{"compound": "BaSc2TiO6", "space_group": "Imm2", "method": "DFT-PBE", "hole mass (harmonic mean over directions) [m_e]": 1.714}
{"compound": "TaNbAs2O10", "space_group": "Pm", "system": "on the lattice of TaNbV2O10", "method": "mBJ", "remark": "doubtful", "hole mass (harmonic mean over directions) [m_e]": 2.646}